We ran optB86b-vdW on 1T-platinum diselenide and found that its density of states within about 0.4 eV of the Fermi energy is 0.257 states/eV per atom.